Simulation summary

formula; system; method; remark; result
In-Ga-Zn oxide (amorphous, 1:3:6 metal atomic ratio); O atom (bonded to 2 Ga and 1 Zn at 1.85 to 2.10 Å), undefected host, quenched structure no. 8; r2SCAN with semicore states; "such values missed their lab check; a learned potential made the glass; the sign means little, as η is near 1"; quadrupole coupling C_Q of ¹⁷O 5.63 MHz
amorphous In-Ga oxide (In:Ga = 1:5); "O atom (bonded to 3 Ga; 3.77 Å from the defect) at an O vacancy holding one H (charge +1; as H on metal; the missing O was bonded to 3 Ga; nearest metals Ga at 1.9 Å, Ga at 2.2 Å, Ga at 2.5 Å, Ga at 3.4 Å and Ga at 3.4 Å)"; HSE06 on r2SCAN geometries; "such values missed their lab check; a learned potential made the glass; includes a lasting rearrangement of the glass"; quadrupole coupling C_Q of ¹⁷O 5.59 MHz
amorphous InZnO_x (In/Zn = 1/5); "O atom (bonded to 4 Zn; 3.17 Å from the defect) at an O vacancy holding two H (charge +2; as one H on metal and a hydroxyl; the missing O was bonded to 4 Zn; nearest metals Zn at 1.9 Å, Zn at 2.0 Å, Zn at 2.2 Å, Zn at 2.4 Å and Zn at 2.7 Å)"; r²SCAN; "such values missed their lab check; a learned potential made the glass"; "quadrupole coupling C_Q of ¹⁷O 3.16 MHz; field-gradient asymmetry η 0.66"
amorphous In-Ga-Zn oxide (In:Ga:Zn = 1:4:1); "O atom (neighbours Ga at 1.86 Å (which has 5 O), Zn at 1.96 Å (4 O), Ga at 1.98 Å (5 O), Ga at 2.22 Å (4 O); 2.44 Å from the defect) at interstitial H (charge -1; as H on metal; nearest metals Ga at 1.6 Å, Zn at 2.4 Å, Ga at 2.8 Å, Zn at 2.9 Å and Ga at 3.0 Å)"; HSE06 on r2SCAN geometries; "such values missed their lab check; a learned potential made the glass; usually not the lowest form at this charge"; "quadrupole coupling C_Q of ¹⁷O 2.92 MHz; field-gradient asymmetry η 0.89"
amorphous In-Zn oxide (In:Zn = 1:3); "O atom (bonded to 1 In and 3 Zn; 3.79 Å from the defect) at an O vacancy (charge 0; the missing O was bonded to 4 Zn; nearest metals Zn at 1.6 Å, Zn at 1.8 Å, Zn at 1.9 Å, Zn at 2.1 Å and Zn at 3.5 Å)"; HSE06 on r2SCAN geometries; "such values missed their lab check; a learned potential made the glass; the sign means little, as η is near 1"; quadrupole coupling C_Q of ¹⁷O -2.72 MHz
amorphous InZnO_x (In/Zn = 1/2); "O atom (bonded to 1 In and 2 Zn; to 2 In and 1 Zn without the defect; 2.73 Å from the defect) at interstitial H (charge -1; as a hydroxyl; nearest metals Zn at 2.5 Å, In at 2.8 Å, Zn at 2.9 Å, Zn at 3.1 Å and In at 3.1 Å)"; LAK on r2SCAN geometries; "such values missed their lab check; a learned potential made the glass; it may ionize in a larger cell; metals trap two of the electrons, and in HSE06 such forms are almost never as stable as charge +1"; quadrupole coupling C_Q of ¹⁷O 4.00 MHz
In-Ga-Zn oxide (amorphous, 5:1:6 metal atomic ratio); "O atom (bonded to 1 In and 2 Zn; to 1 In, 1 Ga and 2 Zn without the defect; 3.86 Å from the defect) at interstitial H (charge +1; as a hydroxyl; nearest metals In at 2.6 Å, Zn at 2.7 Å, In at 2.8 Å, In at 2.8 Å and Ga at 2.9 Å)"; HSE06 on r2SCAN geometries; "such values missed their lab check; a learned potential made the glass"; quadrupole coupling C_Q of ¹⁷O 5.48 MHz
amorphous GaZnO_x (Ga/Zn = 1/5); "O atom (bonded to 4 Zn; 3.98 Å from the defect) at interstitial H (charge -1; as a hydroxyl; nearest metals Zn at 2.3 Å, Zn at 2.3 Å, Zn at 2.4 Å, Zn at 2.6 Å and Zn at 2.9 Å)"; LAK on r2SCAN geometries; "such values missed their lab check; a learned potential made the glass; it may ionize in a larger cell; metals trap two of the electrons, and in HSE06 such forms are almost never as stable as charge +1; includes a lasting rearrangement of the glass"; quadrupole coupling C_Q of ¹⁷O -2.10 MHz